| crystal | symmetry | system | theory | remark | result |
|---|---|---|---|---|---|
| cubic Si | Fd-3m, No. 227 | in tension along [110], other stresses relaxed | r2SCAN meta-GGA | - | volume strain εV in tension at ε = 15% 7.2 %; volume strain εV in tension at ε = 17.5% 7.9 %; volume strain εV in tension at ε = 20% 8.1 %; volume strain εV in tension at ε = 22.5% 8.0 %; volume strain εV in tension at ε = 25% 7.5 %; volume strain εV in tension at ε = 27.5% 6.4 % |
| AlN | P63mc, No. 186 | ordered C-for-N substitution (1 per 8 N sites), wurtzite structure, neutral Al8N7C cell of symmetry Cm, in tension along [0001], other stresses relaxed | r2SCAN meta-GGA | the cell distorts with no load, and only one orientation of that was followed; past the peak, where the crystal may have given way | volume strain εV in tension at ε = 3.4% 1.4 % |
| cubic InP | F-43m, No. 216 | in shear on (110) along [1-10], other stresses relaxed | r2SCAN meta-GGA | - | shear-induced dilatation at 1.4% shear strain 0.0 %; shear-induced dilatation at 3.5% shear strain -0.1 %; shear-induced dilatation at 7% shear strain -0.2 %; shear-induced dilatation at 10.5% shear strain -0.3 %; shear-induced dilatation at 14% shear strain -0.6 %; shear-induced dilatation at 17.5% shear strain -1.0 % |